First-principles data

* HfNb$_3$In$_2$ (space group P1): DFT (PBEsol) DOS within ~0.4 eV of E$_F$ 0.772 states/eV per atom
* V$_2$Ta$_3$Mo$_2$C$_7$ (space group R3m): r2SCAN meta-GGA DOS within ~0.4 eV of E$_F$ 0.485 states/eV per atom
* Sn$_8$Ge$_7$Si (space group P3m1): DFT (PBEsol) DOS within ~0.4 eV of E$_F$ 0.158 states/eV per atom
* ZrMo$_2$Se$_8$ (space group C2/m): r2SCAN meta-GGA DOS within ~0.4 eV of E$_F$ 0.507 states/eV per atom
* Nb$_2$Sn$_3$SSe$_9$ (space group P3m1), biaxial ε$_∥$ = +1.5%, (0001) plane: r²SCAN+rVV10 DOS within ~0.4 eV of E$_F$ 0.304 states/eV per atom, ΔE vs. the undeformed cell 4.836 meV/atom, mean in-plane normal stress in the tension-positive convention 2.106 GPa
* HT-TiPtGe (space group Pnma), shear strain of +3% between the [001] and [100] directions: DFT (PBEsol) (remark: doubtful: the average over energy may be far from the value at the Fermi level itself, and can even change the other way) DOS within ~0.4 eV of E$_F$ 0.466 states/eV per atom
* 4Hc-tantalum diselenide, biaxial ε$_∥$ = +1%, (0001) plane: r2SCAN meta-GGA DOS within ~0.4 eV of E$_F$ 0.647 states/eV per atom
* PdNi$_6$In$_3$Sn$_2$ (space group P-3m1): DFT (PBEsol) DOS within ~0.4 eV of E$_F$ 0.533 states/eV per atom
* Ni$_5$B$_2$ (space group Cmmm), magnetic ordering: ferromagnetic: DFT (PBEsol) DOS within ~0.4 eV of E$_F$ 0.934 states/eV per atom, spin polarization near the Fermi level -17.37 %, largest on-site spin moment 0.388 μ_B
* HfCo$_4$Ge$_6$ (space group I-42m), +1% [110] uniaxial strain, lateral dimensions fixed: r2SCAN meta-GGA DOS within ~0.4 eV of E$_F$ 0.486 states/eV per atom, ΔE vs. the undeformed cell 0.782 meV/atom, axial stress under uniaxial loading (tensile positive) 1.996 GPa
* Ti$_3$O (space group R32), P = 2 GPa: GFN1-xTB (tight binding) DOS within ~0.4 eV of E$_F$ 3.066 states/eV per atom
* CoRu$_5$Sn$_6$ (space group C2/m): DFT (PBEsol) DOS within ~0.4 eV of E$_F$ 1.085 states/eV per atom, spin polarization near the Fermi level -23.72 %, largest on-site spin moment 1.139 μ_B
* niobium arsenide (space group Cmcm): r2SCAN meta-GGA DOS within ~0.4 eV of E$_F$ 0.480 states/eV per atom, G$_H$ 97.39 GPa, VRH Young's modulus 244.6 GPa, Poisson's ratio (Voigt–Reuss–Hill average) 0.256, speed of sound (longitudinal, polycrystalline) 6.052 km/s, v$_t$ (polycrystal) 3.467 km/s
* Sr4MgZn3 (space group I4/mmm): r2SCAN meta-GGA DOS within ~0.4 eV of E$_F$ 0.744 states/eV per atom, energy relative to the ordered P4/mmm structure -4.604 meV/atom
* La4NbSe2S (space group Fmmm), on the lattice of La4SbSe2S: r2SCAN meta-GGA DOS within ~0.4 eV of E$_F$ 0.980 states/eV per atom
* Ru$_{13}$Sn$_3$ (space group Pm-3m), in the Fe$_{13}$Sn$_3$ lattice: r2SCAN meta-GGA DOS within ~0.4 eV of E$_F$ 0.927 states/eV per atom, spin polarization near the Fermi level 5.19 %, largest on-site spin moment 1.896 μ_B